r²SCAN ΔSCF on r²SCAN+rVV10 geometries run on surface-fluorinated monoclinic HfO2(001) bearing 7.6 bridging fluorine atoms per square nanometer, surface Hf atom (bonded to 4 O and 2 F, and to O of the adsorbate; 1.0 Å below the adsorbate-free surface's top heavy atom) beside reacted hexafluoroacetylacetone (enol) (split into C5HF6O2 (on Hf) and H (on O)), coverage = 0.95/nm2 (remark: its lab check passed, but had no case like this; one of several forms of this termination; the surface is metastable, as it has a lower form; other products may be lower; less sure for a transition metal in a compound) finished: core-level Hf 4f7/2 binding-energy shift (relative to the substrate's own line) = 0.10 eV, initial-state part of the Hf 4f7/2 shift (relative to the substrate's own line) = -0.12 eV, final-state (screening) part of the Hf 4f7/2 shift (relative to the substrate's own line) = 0.22 eV